DFT results

atomic nitrogen adsorbed on the Ru(0001) surface at a cyclopentadienyl precoverage of 1.9 nm⁻², 1.59 nm² of surface per periodic cell
functional: rev-vdW-DF2
shortest adsorbate-to-substrate N–Ru bond distance: 1.91 angstrom